GaN (gallium nitride), Ru_i, in the lowest-lying minimum on its diffusion path by DFT-r2SCAN (remark: not checked against measurements) → lowest principal elastic dipole moment at charge +2 and EF = Ev (positive sign: defect expands the lattice) 8.6 eV, P2 (principal elastic dipole components ordered P1 ≤ P2 ≤ P3, positive = expansive), q = +2, EF = E_VBM 22.1 eV, maximum eigenvalue of the elastic dipole tensor Pij for q = +2 and EF = E_VBM (positive = expansive) 22.1 eV
monoclinic HfO2 (space group P21/c), W on Hf's site next to interstitial H, in its lowest form at each charge by DD-r2SCAN (remark: the supercell may bias an open shell's anisotropy; not checked against measurements) → lowest principal elastic dipole moment at charge -1 and EF = Ev (positive sign: defect expands the lattice) 0.9 eV, P2 (principal elastic dipole components ordered P1 ≤ P2 ≤ P3, positive = expansive), q = -1, EF = E_VBM 2.9 eV, maximum eigenvalue of the elastic dipole tensor Pij for q = -1 and EF = E_VBM (positive = expansive) 9.1 eV
InGaZnO4 (IGZO) (space group P2/m, no. 10), Li_Zn-H_i complex, cation-ordered structure, lowest-energy configuration for each charge state by DFT-r2SCAN (remark: not checked against measurements) → lowest principal elastic dipole moment at charge 0 (positive sign: defect expands the lattice) -3.5 eV, intermediate eigenvalue of the elastic dipole tensor in charge state 0 (positive for lattice expansion) -0.7 eV, largest eigenvalue of the defect force-dipole tensor at charge 0 (positive when the defect expands the lattice) 3.1 eV
alpha-Al2O3 (space group R-3c), N on O's site next to a vacancy of O, in the lowest form on its migration path by DFT-PBEsol (remark: a rival form or path lies close; not checked against measurements) → lowest principal elastic dipole moment at charge +1 and EF = Ev (positive sign: defect expands the lattice) 0.7 eV, P2 (principal elastic dipole components ordered P1 ≤ P2 ≤ P3, positive = expansive), q = +1, EF = E_VBM 6.2 eV, maximum eigenvalue of the elastic dipole tensor Pij for q = +1 and EF = E_VBM (positive = expansive) 13.2 eV
Ir (iridium), Pd_Ir-V_Ir complex, in the lowest-lying minimum on its diffusion path by DFT-r2SCAN (remark: the same calculation in PBEsol missed its lab check) → P_min, lowest principal value of the elastic dipole tensor Pij (P > 0 for expansion) -11.5 eV, median of the three elastic dipole tensor eigenvalues (positive when the crystal tends to expand) -11.3 eV, maximum eigenvalue of the elastic dipole tensor Pij (positive = expansive) -10.7 eV
AlN (aluminum nitride), V_N-H_i complex, minimum-energy configuration at every charge state by DD-r2SCAN (remark: not checked against measurements) → lowest principal elastic dipole moment at charge -1 and EF = Ev (positive sign: defect expands the lattice) -0.8 eV, P2 (principal elastic dipole components ordered P1 ≤ P2 ≤ P3, positive = expansive), q = -1, EF = E_VBM 4.1 eV, maximum eigenvalue of the elastic dipole tensor Pij for q = -1 and EF = E_VBM (positive = expansive) 8.5 eV
diamond cubic Si (space group Fd-3m), C on Si's site next to interstitial N, in its lowest form at each charge by DD-r2SCAN → lowest principal elastic dipole moment at charge 0 (positive sign: defect expands the lattice) -23.9 eV, intermediate eigenvalue of the elastic dipole tensor in charge state 0 (positive for lattice expansion) -12.2 eV, largest eigenvalue of the defect force-dipole tensor at charge 0 (positive when the defect expands the lattice) -1.4 eV
3C-silicon carbide (space group F-43m, no. 216), C_i, minimum-energy configuration at every charge state by DD-r2SCAN (remark: the spin is unsure; not checked against measurements) → lowest principal elastic dipole moment at charge 0 (positive sign: defect expands the lattice) 14.5 eV, intermediate eigenvalue of the elastic dipole tensor in charge state 0 (positive for lattice expansion) 14.5 eV, largest eigenvalue of the defect force-dipole tensor at charge 0 (positive when the defect expands the lattice) 28.9 eV
C (carbon) (space group Fd-3m, no. 227), Cl_C, minimum-energy configuration at every charge state by DD-r2SCAN (remark: the spin is unsure) → lowest principal elastic dipole moment at charge 0 (positive sign: defect expands the lattice) 30.0 eV, intermediate eigenvalue of the elastic dipole tensor in charge state 0 (positive for lattice expansion) 31.0 eV, largest eigenvalue of the defect force-dipole tensor at charge 0 (positive when the defect expands the lattice) 44.6 eV
C-type yttrium oxide, Ge_i, in the lowest-lying minimum on its diffusion path by DFT-r2SCAN (remark: a rival form or path lies close; not checked against measurements) → lowest principal elastic dipole moment at charge 0 (positive sign: defect expands the lattice) 9.7 eV, intermediate eigenvalue of the elastic dipole tensor in charge state 0 (positive for lattice expansion) 16.5 eV, largest eigenvalue of the defect force-dipole tensor at charge 0 (positive when the defect expands the lattice) 24.2 eV
hexagonal lanthanum oxide, Hf_i, in the lowest-lying minimum on its diffusion path by DFT-r2SCAN (remark: not checked against measurements) → lowest principal elastic dipole moment at charge +4 and EF = Ev (positive sign: defect expands the lattice) 11.2 eV, P2 (principal elastic dipole components ordered P1 ≤ P2 ≤ P3, positive = expansive), q = +4, EF = E_VBM 12.4 eV, maximum eigenvalue of the elastic dipole tensor Pij for q = +4 and EF = E_VBM (positive = expansive) 39.8 eV
ordered Hf0.5Zr0.5O2 (space group Pc, no. 7), V_Hf, ordered phase of the alloy, minimum-energy defect configuration at each q by DFT-HSE06 (remark: not checked against measurements) → lowest principal elastic dipole moment at charge -4 and EF = Ev (positive sign: defect expands the lattice) 5.6 eV, P2 (principal elastic dipole components ordered P1 ≤ P2 ≤ P3, positive = expansive), q = -4, EF = E_VBM 19.9 eV, maximum eigenvalue of the elastic dipole tensor Pij for q = -4 and EF = E_VBM (positive = expansive) 20.4 eV